Calculated properties

detailed balance with unit sticking on rev-vdW-DF2 predicts that the AlH(CH$_{3}$)Cl adsorbate on the Al/Ir-terminated IrAl(110) facet (remark: this method missed its lab check on binding energies; a bond is so stretched that an adsorbate may be little more than its pieces) has a log10(k$_{d}$/s⁻¹) for desorption at 200 °C of -14.3, a log10(k$_{d}$/s⁻¹) for desorption at 300 °C of -8.8 and a log10(k$_{d}$/s⁻¹) for desorption at 400 °C of -5.0.

r2SCAN on r2SCAN+rVV10 geometries predicts that an F atom (bonded to B, and to Ga of the surface) of intact adsorbed BF3 on amorphous InGaZnO$_{4}$ with 6.9 OH groups/nm² (coverage = 0.86/nm2) (remark: one small patch, and a learned potential made the glass; the surface is metastable, as it has a lower form; partly dissociated, with a bond stretched by over 18%; a bond of the surface opens) has a Bader charge on F in the ground state of -0.80 e, a Bader charge on core-ionised F, counting the hole's positive charge of -0.03 e and a number of electrons gained by the adsorbate on core-hole formation from Bader analysis, which overestimates the charge transfer of 0.20.

PBEsol predicts that the Sc-Ni-Ga compound ScNiGa$_{2}$ [Cmcm] (geometry optimized at the r²SCAN level, axis convention a < c < b) has a Sharvin conductance per unit area through the (111) plane of 0.534 ×10¹⁵ S/m².

r2SCAN on r2SCAN+rVV10 geometries gives a C atom (bonded to 3 H and S) of intact adsorbed MeSH on amorphous HfO$_{2}$ with 6.7 OH groups/nm² (coverage = 0.84/nm2) (remark: one small patch, and a learned potential made the glass) a Bader charge on C in the ground state of -0.15 e, a Bader charge on core-ionised C, counting the hole's positive charge of -1.11 e and a number of electrons gained by the adsorbate on core-hole formation from Bader analysis, which overestimates the charge transfer of 0.15.